Simulation summary

## the reaction Mo((CH3)3CN)2(N(CH3)2)2* → Mo(CH3C(CH2)(CH3)N)((CH3)3CN)(N(CH3)2)2* + H* on Mo(321) precovered with 5.4 Al per nm², 1.67 nm² cell
harmonic transition-state theory on RPBE//rev-vdW-DF2 results
remark: may be too fast, as any rise to the separated fragments isn't counted; the reactant is unbound in this method, so this means little
log10 of the forward rate constant in s⁻¹ at 200 °C: 9.6
log10 of the forward rate constant in s⁻¹ at 300 °C: 10.5
log10 of the forward rate constant in s⁻¹ at 400 °C: 11.1

## hydrogenated silicon nitride glass (SiN:H, H atomic fraction 20%) represented by Si44N62H26, reaction Si-H + NH3 → Si-NH2 + H2 of one molecule with one Si-H bond, at one 1.48 Å bond picked as typical, with the attacked Si bonded to H at 1.48, N at 1.71, N at 1.75 and N at 1.75 Å, and the leaving H to 1 Si
r2SCAN+rVV10 results
remark: barely checked against measurements; the glass is a bond-switching model; probably about 0.2 eV too low, to judge by coupled cluster on molecules; the highest of 2 saddles
barrier height ΔE‡ relative to the infinitely separated molecule and glass: 1.86 eV
transition-state energy above the molecule's lowest state beside the bond: 1.98 eV

## solid Zn(C11H25NPSe)2 (C11H25NPSe has SMILES CC(C)N=P([Se-])(C(C)(C)C)C(C)(C)C), molecular crystal, space group P21
rev-vdW-DF2 results
remark: this method missed its lab check on differences between like compounds; this functional's sublimation energies depend on the pseudopotentials
energy of sublimation in the static-lattice approximation: 152.8 kJ mol⁻¹
enthalpy of sublimation at 298 K: 150.6 kJ mol⁻¹
energy cost of breaking up the lattice into free molecules without geometry relaxation: 156.0 kJ mol⁻¹
energy change on relaxing an isolated molecule from its crystal geometry: -3.2 kJ mol⁻¹

## interstitially O-doped Σ9 (221)[1-10] STGB in NiAl (structure type CsCl), 1.35 solute atoms per nm²
r²SCAN results
remark: a lower structure may exist
minimum O–Al separation: 1.80 Å
minimum O–Ni separation: 2.05 Å
GB expansion along the plane normal, referenced to the clean GB: 0.05 Å

## dissociative ionization of gaseous TeOBr into TeBr + O⁺ + 2 e⁻ by electron impact
B2GP-PLYP-D3(BJ)//ωB97X-D3(BJ) results
remark: not checked against measurements
thermodynamic threshold energy at 0 K: 17.11 eV

## amorphous HfAl2O5, reaction Al-O + NH3 → Al-NH2 + H-O of one molecule with one Al-O bond, at one 1.83 Å bond picked for a low transition state and for a low product, with the attacked Al bonded to 4 O, and the leaving O to 2 Al and 1 Hf at angles of 109° and 132° to the bond
r2SCAN+rVV10 results
remark: not checked against measurements; a learned potential made the glass; other bonds change too; the search is unsure in glasses with a metal
pre-reactive complex energy relative to the separated reactants (free molecule and empty glass): 0.35 eV

## gas-phase dipolar dissociation e⁻ + [TaCl5]2 → TaCl5⁺ + TaCl5⁻ + e⁻
ωB97M-V//ωB97X-D3(BJ) results
remark: not checked against measurements
thermodynamic threshold energy at 0 K: 8.31 eV

## amorphous InGaZnO4 of low density (5.53 g/cm³), O atom (bonded to 2 In and 1 Zn at 1.88 to 2.13 Å), defect-free, quenched sample 8
r2SCAN with semicore states results
remark: such values missed their lab check; a learned potential made the glass
nuclear quadrupole coupling constant C_Q of ¹⁷O: 5.15 MHz